Computed values

We ran r²SCAN+U on CuFe3O5 in P-62m and found that its theoretical density is 3.02 g/cc and its formation energy with respect to competing phases is 326 meV per atom.
When Al4O5 in P2_1, No. 4 is calculated with r2SCAN, the theoretical density is 3.55 g/cc, the formation energy with respect to competing phases is 97 meV per atom and the E_coh per atom is 6.14 eV per atom.
We ran r2SCAN on Ta4B3 in I41/amd and found that its theoretical density is 14.67 g/cc, its formation energy with respect to competing phases is 21 meV per atom, its E_coh per atom is 7.96 eV per atom and its DOS at the Fermi level is 0.21 per eV per atom.
When Ca4TiSi4O14·5H2O in P1 is calculated with r²SCAN+rVV10, the theoretical density is 2.80 g/cc, the formation energy with respect to competing phases is 47 meV per atom and the E_coh per atom is 5.31 eV per atom.
We ran r2SCAN on Zn2Ga3Ge5 in Pmma and found that its theoretical density is 5.92 g/cc, its formation energy with respect to competing phases is 63 meV per atom, its E_coh per atom is 3.02 eV per atom and its DOS at the Fermi level is 0.18 per eV per atom.
We ran r2SCAN on Pd6S in P-31c, No. 163 and found that its theoretical density is 10.38 g/cc, its formation energy with respect to competing phases is 4 meV per atom, its E_coh per atom is 4.09 eV per atom and its DOS at the Fermi level is 0.57 per eV per atom.
We ran r²SCAN+rVV10 on AlGaSe4Zn in I-4, No. 82 and found that its theoretical density is 4.78 g/cc, its formation energy with respect to competing phases is 2 meV per atom and its E_coh per atom is 3.62 eV per atom.
We ran r2SCAN on Mo6AgC in Cm and found that its theoretical density is 9.85 g/cc, its formation energy with respect to competing phases is 61 meV per atom, its E_coh per atom is 5.52 eV per atom and its DOS at the Fermi level is 0.54 per eV per atom.
We ran r2SCAN on Co2In2Si3 in P3m1, No. 156 and found that its theoretical density is 6.34 g/cc, its formation energy with respect to competing phases is 53 meV per atom, its E_coh per atom is 4.29 eV per atom and its DOS at the Fermi level is 0.26 per eV per atom.
When CrO5PtY in P2_1/c, No. 14 is calculated with r²SCAN+U, the theoretical density is 7.81 g/cc and the formation energy with respect to competing phases is 74 meV per atom.
In experiments on LiO2Ti (Fm-3m), the density is 3.8 g/cm³ (powder, cubic, disordered Li and Ti). When lithiated spinel LiO2Ti is calculated with r2SCAN, the theoretical density is 4.00 g/cc, the formation energy with respect to competing phases is 38 meV per atom, the E_coh per atom is 5.82 eV per atom and the DOS at the Fermi level is 0.42 per eV per atom.
We ran r2SCAN on KCaGd2Y3O5Cl6 in Cm and found that its theoretical density is 3.79 g/cc.